Relaxed structures from a DFT study of the aqueous cleavage of the Si-Si bond of SiH(SiH3)2-SiH3 (a cluster model of silicon) by OH⁻; 3 further explicit waters

They can include metastable forms and fragments. Learned potentials proposed many of the starting structures.

The reactants' complex (17 H, 4 O and 4 Si atoms, charge -1, singlet), relaxed in B3LYP-D4 in a continuum of water:
25
pbc="F F F"
Si 0.085 1.904 -3.134
Si 0.17 0.655 -1.15
Si 1.616 1.729 0.352
Si 0.956 -1.498 -1.643
O 1.242 -1.904 2.661
O -1.269 -1.273 2.343
O -1.514 1.324 2.447
O -2.277 -2.248 0.143
H -0.817 1.264 -4.129
H 1.446 1.994 -3.727
H -0.406 3.284 -2.877
H -1.2 0.579 -0.57
H 1.089 3.066 0.732
H 1.821 0.931 1.589
H 2.938 1.918 -0.303
H 1.113 -2.322 -0.419
H 2.285 -1.381 -2.303
H 0.033 -2.195 -2.578
H 1.732 -1.108 2.412
H -1.777 -1.632 3.084
H -1.888 -1.859 1.001
H -1.777 1.594 1.556
H -1.427 0.311 2.396
H 0.262 -1.652 2.542
H -2.436 -1.48 -0.424

The products' complex (17 H, 4 O and 4 Si atoms, charge -1, singlet), relaxed in B3LYP-D4 in a continuum of water:
25
pbc="F F F"
Si -2.439 1.55 -1.215
Si -1.082 1.589 0.72
Si -1.792 -0.232 2.051
Si 0.431 -2.582 -0.611
O 3.496 -0.301 -0.759
O 1.428 1.154 -2.01
O 2.263 0.207 1.72
O 0.494 1.58 0.387
H -2.177 2.707 -2.12
H -3.888 1.593 -0.857
H -2.225 0.315 -2.02
H -1.524 2.808 1.483
H -1.787 -1.521 1.303
H -3.188 -0.025 2.538
H -0.932 -0.432 3.254
H -0.079 -1.307 -1.165
H 1.498 -3.116 -1.493
H -0.677 -3.567 -0.54
H 3.149 -0.192 0.156
H 0.839 0.508 -2.427
H 1.021 1.324 -1.098
H 1.538 0.732 1.244
H 2.829 0.177 -1.301
H 1.829 -0.607 2.013
H 0.977 -2.36 0.748

An intermediate (17 H, 4 O and 4 Si atoms, charge -1, singlet), relaxed in B3LYP-D4 in a continuum of water:
25
pbc="F F F"
Si -0.807 -1.519 -0.548
Si 0.619 0.303 -0.902
Si 0.321 -0.143 -3.419
Si -0.46 2.343 -1.302
O -1.162 1.086 2.473
O 1.75 -1.557 2.42
O -0.529 -1.175 4.037
O 0.97 0.546 0.902
H -2.054 -1.308 -1.338
H -1.23 -1.806 0.855
H -0.188 -2.776 -1.059
H 2.076 0.158 -1.214
H 0.674 -1.545 -3.856
H 1.282 0.689 -4.232
H -0.989 0.088 -4.131
H 0.163 3.09 -2.435
H -1.873 2.075 -1.699
H -0.518 3.299 -0.155
H -1.948 0.969 1.919
H 1.741 -2.35 1.863
H 1.495 -0.81 1.813
H 0.277 -1.421 3.531
H -0.858 -0.386 3.551
H -0.393 0.92 1.863
H 1.639 1.23 1.064

An intermediate (17 H, 4 O and 4 Si atoms, charge -1, singlet), relaxed in B3LYP-D4 in a continuum of water:
25
pbc="F F F"
Si -2.498 -0.174 -1.818
Si -0.441 -0.859 -0.904
Si 1.318 -0.306 -2.357
Si -2.939 0.499 1.977
O -0.155 -0.13 0.572
O 3.802 0.535 0.914
O 1.503 2.162 0.509
O 1.923 -1.078 2.103
H -2.559 -0.635 -3.234
H -2.606 1.309 -1.816
H -3.676 -0.739 -1.109
H -0.465 -2.344 -0.751
H 1.197 -1.113 -3.603
H 1.273 1.133 -2.73
H 2.644 -0.59 -1.745
H -3.925 -0.652 2.119
H -3.865 1.49 1.286
H -3.045 1.052 3.392
H -1.035 0.093 1.106
H 3.202 -0.129 1.336
H 4.008 0.162 0.044
H 0.857 1.427 0.549
H 2.366 1.707 0.62
H 1.985 -2.033 1.952
H 1.132 -0.787 1.587
